crystal & space group & case & method & result & measured \\
\hline
Li2MgSiTe3Se & Pna21 & - & r²SCAN & density 3.72 g/cm³; energy above competing phases 33 meV/atom; cohesive energy 3.19 eV/atom & - \\
Ag$_{7}$MgBeAl$_{7}$Te$_{16}$ & P2, monoclinic & - & HSEsol & density 5.32 g/cm³; energy above competing phases 24 meV/atom & - \\
TaMnSb & I4/mmm, tetragonal & - & r²SCAN & density 10.19 g/cm³; energy above competing phases 25 meV/atom; cohesive energy 4.75 eV/atom; states at Fermi level 0.47 per eV per atom & - \\
Ag$_{7}$Au$_{2}$ & P-31m, trigonal & - & r²SCAN & density 12.24 g/cm³; energy above competing phases 14 meV/atom; cohesive energy 3.03 eV/atom; states at Fermi level 0.26 per eV per atom & - \\
TiCuSi & P4/nmm & - & DFT-LDA & density 5.88 g/cm³; energy above competing phases 15 meV/atom; states at Fermi level 0.44 per eV per atom & - \\
BaLuAgSe$_{3}$ & Cmcm, orthorhombic & - & r²SCAN & density 6.85 g/cm³; energy above competing phases -2 meV/atom; cohesive energy 4.55 eV/atom & - \\
TaPt$_{3}$ & P6$_{3}$/mmc, hexagonal & - & r²SCAN & density 20.39 g/cm³; cohesive energy 6.99 eV/atom; states at Fermi level 0.45 per eV per atom & - \\
Ta$_{3}$Se$_{2}$ & I4/mmm, tetragonal & - & r²SCAN & density 11.57 g/cm³; cohesive energy 6.36 eV/atom; states at Fermi level 0.345 per eV per atom & - \\
hexagonal gallium(II) sulfide & - & - & optB86b-vdW & density 3.86 g/cm³; energy above competing phases -89 meV/atom & density 3.75 g/cm³ (hexagonal) \\
Mg6PdTe35O78 & P1 & - & r²SCAN & density 5.77 g/cm³; energy above competing phases 18 meV/atom; cohesive energy 3.88 eV/atom & - \\
hexagonal diamond silicon & - & - & r²SCAN & density 2.31 g/cm³; energy above competing phases 13 meV/atom; cohesive energy 4.65 eV/atom & Si (Fd-3m): cohesive energy 109 kcal/mol (298 K); Si (phase not stated): density 2.33 g/cm³ (p+ diffused layer) \\
NiIrGe$_{2}$ & Pmn2$_{1}$, orthorhombic & - & r²SCAN+rVV10 & density 11.39 g/cm³; energy above competing phases -21 meV/atom; cohesive energy 5.50 eV/atom; states at Fermi level 0.16 per eV per atom & - \\
Os$_{9}$Cu$_{7}$Zn$_{2}$H$_{2}$ & P3m1, trigonal & spin polarisation off & r²SCAN & density 15.11 g/cm³; cohesive energy 5.33 eV/atom; states at Fermi level 0.361 per eV per atom & - \\
CoAl$_{3}$O$_{6}$ & P2, monoclinic & - & r²SCAN & density 4.61 g/cm³; energy above competing phases 22 meV/atom; cohesive energy 6.05 eV/atom & - \\
La$_{2}$W$_{2}$O$_{9}$ & P-1, triclinic & - & r²SCAN & density 7.47 g/cm³; energy above competing phases -24 meV/atom; cohesive energy 6.83 eV/atom & - \\
CuBS$_{2}$ & Pmc2$_{1}$, orthorhombic & - & r²SCAN+rVV10 & density 4.11 g/cm³; cohesive energy 4.57 eV/atom & - \\